Computed values

With r2SCAN+rVV10 and r2SCAN, we obtain for Sr5As3F (space group I4/mcm, No. 140) a mean longitudinal polar phonon of 20 meV. With r2SCAN meta-GGA, we obtain for calcium metasilicate (space group Imma, No. 74) a mean longitudinal polar phonon of 95 meV. Calculations on BaSrPdF6 (space group Aea2) with r2SCAN meta-GGA yield a mean longitudinal polar phonon of 38 meV. Calculations on O3-NaCoO2 (space group R-3m) with r2SCAN+U yield a mean longitudinal polar phonon of 70 meV. Calculations on BiInTe (space group Pnma, No. 62) with r2SCAN+rVV10 and r2SCAN yield a mean longitudinal polar phonon of 17 meV. With r2SCAN+rVV10 and r2SCAN, we obtain for ScSiTe3 (space group P-31m, No. 162) a mean longitudinal polar phonon of 29 meV. With r2SCAN meta-GGA, we obtain for BaZr4(AsO4)6 (space group R-3, No. 148) a mean longitudinal polar phonon of 53 meV. Calculations on BaGaSnH (space group P3m1, No. 156) with r2SCAN meta-GGA yield a mean longitudinal polar phonon of 35 meV. With r2SCAN+rVV10 and r2SCAN, we obtain for vanadyl phosphate (space group P4/n, No. 85) a mean longitudinal polar phonon of 91 meV. With r2SCAN+rVV10 and r2SCAN, we obtain for stannous sulfate (space group P-1, No. 2) a mean longitudinal polar phonon of 43 meV. Calculations on KLaP2S6 (space group P21/c, No. 14) with r2SCAN meta-GGA yield a mean longitudinal polar phonon of 26 meV. Calculations on MoSi2-type OsAl2 with r2SCAN meta-GGA yield a mean longitudinal polar phonon of 45 meV. With r2SCAN+rVV10 and r2SCAN, we obtain for Ba2ZnS3 (space group Pnma, No. 62) a mean longitudinal polar phonon of 32 meV. Calculations on Ag3InTiSe4 (space group P-43m, No. 215) with r2SCAN+rVV10 and r2SCAN yield a mean longitudinal polar phonon of 16 meV. With r2SCAN+rVV10 and r2SCAN, we obtain for BaEr2Se4 (space group Pnma, No. 62) a mean longitudinal polar phonon of 25 meV. With r2SCAN+rVV10 and r2SCAN, we obtain for La5GaSe8 (space group I-4, No. 82) a mean longitudinal polar phonon of 20 meV. With r2SCAN meta-GGA, we obtain for TmCuS2 (space group Pnma, No. 62) a mean longitudinal polar phonon of 33 meV. With r2SCAN+rVV10 and r2SCAN, we obtain for Ca4MgTe5 (space group R-3m, No. 166) a mean longitudinal polar phonon of 28 meV. With r2SCAN meta-GGA, we obtain for GaAlN2 (space group I-42d) a mean longitudinal polar phonon of 99 meV. With r2SCAN+rVV10 and r2SCAN, we obtain for PdBr2 (space group C2/c) a mean longitudinal polar phonon of 25 meV. Calculations on BaYCuTe2Se (space group Cmcm) with r2SCAN+rVV10 and r2SCAN yield a mean longitudinal polar phonon of 21 meV. With r2SCAN+rVV10 and r2SCAN, we obtain for AlSiSe3 (space group P-31m, No. 162) a mean longitudinal polar phonon of 38 meV. With r2SCAN meta-GGA, we obtain for CdSiN2 (space group Pna21) a mean longitudinal polar phonon of 77 meV. Calculations on MoO2Cl2·H2O (space group Pmn21, No. 31) with r2SCAN+rVV10 and r2SCAN yield a mean longitudinal polar phonon of 59 meV. Calculations on AgBiIn4S8 (space group R3m, No. 160) with r2SCAN meta-GGA yield a mean longitudinal polar phonon of 33 meV. Calculations on LuGaO3 (space group P63/mmc, No. 194) with r2SCAN meta-GGA yield a mean longitudinal polar phonon of 61 meV. With r2SCAN meta-GGA, we obtain for AgCuGa2O4 (space group P-6m2, No. 187) a mean longitudinal polar phonon of 66 meV. With r2SCAN+rVV10 and r2SCAN, we obtain for KPrTe4 (space group P4/nbm) a mean longitudinal polar phonon of 18 meV. With r2SCAN meta-GGA, we obtain for Na3TlO2 (space group Pnma, No. 62) a mean longitudinal polar phonon of 48 meV. Calculations on CaYON (space group P4/mmm, No. 123) with r2SCAN meta-GGA yield a mean longitudinal polar phonon of 68 meV. Calculations on SrIn2Se2S2 (space group Cccm) with r2SCAN+rVV10 and r2SCAN yield a mean longitudinal polar phonon of 28 meV. Calculations on Ag2CdSiSe2S2 (space group C2, No. 5) with r2SCAN meta-GGA yield a mean longitudinal polar phonon of 26 meV.